Simulation summary

With VASP (PBEsol), we obtain for GaAs with 6×10¹⁵ cm⁻³ Ge at +0.45% strain a dopant binding energy E$_B$ of 22.3 meV, a root-mean-square radius √⟨r²⟩ of 4.24 nm and a carrier freeze-out point of 71.0 K.
Calculations on Si with 1×10¹⁵ cm⁻³ Al at +0.4% strain with VASP (r2SCAN) yield a dopant binding energy E$_B$ of 40.0 meV and a carrier freeze-out point of 76.1 K.
With effective-mass theory with HSE06 parameters and dopant level, we obtain for GaP containing 1×10¹³ Be atoms/cm³ and strained by +0.6% a dopant binding energy E$_B$ of 44.5 meV and a root-mean-square radius √⟨r²⟩ of 2.50 nm.
Calculations on Mg-doped GaP (5×10¹⁶ cm⁻³) under +0.4% strain with effective-mass theory with HSE06 parameters and dopant level yield a dopant binding energy E$_B$ of 45.6 meV and a root-mean-square radius √⟨r²⟩ of 2.48 nm.
Calculations on GaP with 1×10¹⁷ cm⁻³ Cd at +0.32% strain with VASP (r2SCAN) yield a dopant binding energy E$_B$ of 68.9 meV, a root-mean-square radius √⟨r²⟩ of 1.80 nm and a carrier freeze-out point of 211 K.
Calculations on InP containing 4×10¹³ Cd atoms/cm³ and strained by +0.6% with VASP (r2SCAN) yield a dopant binding energy E$_B$ of 42.1 meV and a root-mean-square radius √⟨r²⟩ of 2.42 nm.
With VASP (PBEsol), we obtain for Si with Ga impurities at a level of 1×10¹⁵ atoms/cm³ a dopant binding energy E$_B$ of 47.8 meV, a root-mean-square radius √⟨r²⟩ of 2.51 nm and a carrier freeze-out point of 81.5 K.